Formula & Space group & Case & Method & Result \\
\hline
Sc3O & #193 & - & r²SCAN & minimum optical phonon frequency ω_min at the Γ point (imaginary modes negative) 163.8 cm⁻¹ \\
CoPt2Cu2 & P-3m1 & -1.2% uniaxial strain along [0001] & GGA-PBEsol & net spin moment 0.43 Bohr magnetons per atom \\
SiC2N4 & #224 & ε_biax = +1.2% in the (111) plane & r²SCAN & 50th-percentile optical transition energy 6.764 eV; strain energy -0.330 meV atom⁻¹; average in-plane normal stress (+ tensile, − compressive) -0.358 GPa \\
Pt6FeIr & #164 & - & r²SCAN & ρ_calc 19.66 g/cm^3; mean nearest-neighbour distance 2.722 Å; a-axis length 5.502 Å; c lattice constant 9.140 Å; average distance from the Pt site to its 12 nearest neighbors 2.769 Å \\
RbPbIBr2 & Cmc21 & - & PET-OMat-S (machine-learned potential) & VRH shear modulus G 6.37 GPa; VRH Young's modulus 16.61 GPa; ν (Hill average) 0.303; polycrystalline longitudinal sound velocity 2.193 km s⁻¹; v_t (polycrystal) 1.166 km s⁻¹; Debye characteristic temperature from elastic data 112.4 K \\
LiNi2 & Imma & - & r²SCAN+rVV10 & net spin moment 0.35 Bohr magnetons per atom \\
Ta4VFe5 & #123 & - & GGA-PBEsol & formation enthalpy -0.16 eV atom⁻¹ \\
V7Mo2 & #12 & ε_biax = +1.5% in the (100) plane & GGA-PBEsol & electronic DOS in a window of about ±0.2 eV centered on the Fermi energy 1.336 states/eV per atom; strain energy 6.039 meV atom⁻¹; average in-plane normal stress (+ tensile, − compressive) 4.856 GPa \\
CFN & #129 & - & r²SCAN+rVV10 & formation enthalpy -0.10 eV atom⁻¹ \\
CdSnZnSe3 & #156 & - & GGA-PBEsol & electronic DOS in a window of about ±0.2 eV centered on the Fermi energy 0.129 states/eV per atom \\
Re5S2Se4Te4 & #156 & - & rev-vdW-DF2 & V/N 21.2 Å³ per atom \\
PdSnS4 & #10 & - & PBEsol+DMFT & largest screened d-shell local moment in the paramagnetic phase 0.000 Bohr magnetons; largest instantaneous d-shell magnetic moment 0.991 Bohr magnetons \\
KTlO & #12 & uniaxial strain ε = -3.6% along [010] & PET-OMat-S (machine-learned potential) & strain energy 4.348 meV atom⁻¹; axial stress under uniaxial loading (tensile positive) -1.613 GPa \\
MgCdS2 & #38 & - & r²SCAN-L & V/N 24.9 Å³ per atom \\
CaMgAuSi2 & #119 & - & DFT-LDA & formation enthalpy -0.55 eV atom⁻¹ \\
InAuAs2 & #12 & ε_biax = +1.6% in the (001) plane & r²SCAN & V/N 22.7 Å³ per atom \\